According to r2SCAN ΔSCF on HSE06 geometries, an added B atom (bonded to 3 Si at 1.95 to 2.01 Å; 1.1 Å into the Si from the interface) at a Si dangling bond (backed by three Si, a centre of the Pb family) with B in place of the Si (charge -1; spin moment 1 μB; 1.1 Å into the Si from the interface) in a stack of SiO2 on Si(001) (model 3) (remark: atoms' shifts narrowly missed their lab check; one small model of the interface; the mean of any spin-split line) has a B 1s peak position in binding energy (zero at the Si VBM, one-point experimental calibration) of 186.55 eV.
According to TASK, an O vacancy with 2 N in place of 2 O beside it near the interface of amorphous La2O3 on amorphous SiO2 (0.5 Å into the amorphous La2O3 from interface 1) (remark: one site in one model; a metastable level in HSE06; involves a charge at which the stack's own anions bond to each other; the same calculation in HSE06 missed its lab check) has a thermodynamic transition level ε(+2/+1) relative to the valence band maximum of amorphous La₂O₃ of 0.93 eV.
At the HSE06 ΔSCF on r2SCAN+rVV10 geometries level, a C atom (bonded to H and 2 C; one of 4 alike) of intact adsorbed benzotriazole on ZrO₂(1̄11) (monoclinic, clean surface) (surface coverage 0.75 nm⁻²) (remark: its lab check passed, but had no case like this) shows a BE(C 1s) relative to E_vac of the surface prior to adsorption (single-line experimental calibration) of 290.91 eV.
According to rev-vdW-DF2, the band of the Si-O stretch of OH bonded to Si (mixed with the motion of the slab's own bonds; bend of OH bonded to Ge; 6 modes per cell) at the reacting site before the step Ge-O-H* + HfCl4 → Ge-O-HfCl3* + HCl (earlier: GeCl4 binds at O-H and loses Cl as HCl, then H2O replaces the grafted group's Cl with OH, releasing HCl (three times)) on α-cristobalite SiO₂(101) surface with 4.9 single silanol groups per nm² (A_cell = 1.6 nm²) (remark: not checked against measurements) has an I_IR per cell (E ⊥ surface) of 410 km/mol.
According to r2SCAN+rVV10, initially bare anatase TiO2(001), after adsorbing 3.1 HCl per nm² (1.28 nm² cell) (remark: a rebuilt layer, which a real surface needn't reach; the starting surface has a lower form) has a valence band maximum of the slab's upper half relative to vacuum of -8.20 eV and a lowest unoccupied eigenvalue of the upper half of the slab, aligned to the vacuum level of -5.55 eV.
According to ωB97M-V/SMD//B3LYP-D4, the aqueous cleavage of the Si-C bond of SiF3-C6H5 (a cluster model of a low-k film, as made or after a plasma) by F⁻ (3 further explicit waters, etchant at 1 mol/L, associative path) (remark: this method missed its lab check) has a first-intermediate (adduct) electronic energy relative to the free reactants of -94.4 kJ mol⁻¹, a TS2 electronic energy referenced to the free reactants (Si-O bond-forming step) of -69.0 kJ mol⁻¹, an electronic energy change on forming the second intermediate (an adduct) from the isolated reactants of -88.6 kJ mol⁻¹, a third-transition-state electronic energy ΔE measured from the isolated reactants (Si–C bond scission accompanied by H transfer) of 25.1 kJ mol⁻¹ and an electronic energy of the product complex relative to the isolated reactants of -196.2 kJ mol⁻¹.
According to HSE, an adatom of Cs on free-standing monolayer 2H-WSe2 (remark: depends on the cell's size; not checked against measurements) has a binding energy of the free neutral atom to the sheet (positive if bound) of 1.10 eV.
At the harmonic transition-state theory on r2SCAN+rVV10//rev-vdW-DF2 level, the dissociation of adsorbed CH₃OH to adsorbed CH₂OH and H on Rh(111) with 1.3 preadsorbed acetylacetonate ligands per nm² (1.57 nm² cell, acac: acetylacetonate) (remark: the same calculation in rev-vdW-DF2 missed its lab check on clean surfaces' barriers; any barrier to entering the layer is left out; the slab's lower magnetic state isn't used) shows a common logarithm of the reaction probability per surface collision from the gas phase at 300 °C, layer blocking not included of -0.4.
According to PBE0-D3(BJ)/SMD//B3LYP-D4, HF₂⁻-mediated W–O bond scission in the WO₃ model cluster WO₂(OH)-OWO₂OH in water (3 extra explicit H2O, [etchant] = 1 M, incoming ligand coordinates to the metal first) (remark: this method missed its lab check; the metal has fewer neighbors than in many solids, so may react far more easily than its film; the metal may hold too few waters; ωB97M-V's barriers on metals are below measured ones; forms with a further bridge, which can be much lower, were left out) has a Gibbs free energy barrier at 25 °C (largest rise from the reactants or any preceding minimum) of 49.7 kJ mol⁻¹ and a log10 of the Eyring rate constant per bond (s⁻¹) at 25 °C and 1 M etchant of 4.1.
At the PBE0-D3(BJ)/SMD//B3LYP-D4 with 12 explicit outer waters level, the conversion of [WO₂(C₆H₄O₂)(OH)(H₂O)]⁻ by C₆H₆O₂ into [WO(C₆H₄O₂)₂(OH)]⁻ plus 2 H₂O in aqueous solution (ligand, in any protonation state: catecholate) (remark: not checked against measurements, and ωB97M-V/SMD's mean absolute error on binding constants is 2.5 log units) shows a log_10 K (25 °C) of 0.3.
At the TASK on r2SCAN geometries level, Si₃Ge (space group P-4m2) in which Ga replaces 0.694% of the Si atoms (2.5×10²⁰ cm⁻³) (ordered alloy host, neutral dopants in a periodic supercell, site with 2 Si and 2 Ge neighbors, lattice fixed at undoped r2SCAN values, C_2v site, without spin-orbit coupling) (remark: the same calculation in HSE06 missed its lab check; another form is close in energy, and other methods may prefer it) shows a hole optical mass from rigid-band filling of the pure host to the same carrier concentration of 0.286 m_0 and an unscreened Drude plasma frequency of the pure host with equivalent rigid-band hole doping of 1.10 eV.
According to r²SCAN, a Zn atom (bonded to 4 O; 4.00 Å from the defect) at an O vacancy (charge +2; the missing O was bonded to 2 Ga and 1 Zn; nearest metals Ga at 1.9 Å, Zn at 2.6 Å, Ga at 2.6 Å, Ga at 3.3 Å and Zn at 3.4 Å) in amorphous In-Ga-Zn oxide (In:Ga:Zn = 1:3:2) (remark: not checked against measurements; a learned potential made the glass; without the cell's charged background, about 0.2 eV higher per unit of positive charge; with the core hole its sign may differ) has an initial-state Zn 1s binding energy relative to the average for zinc in the defect-free film of 0.11 eV and a defect-induced initial-state shift in the Zn 1s binding energy of the same atom of -0.15 eV.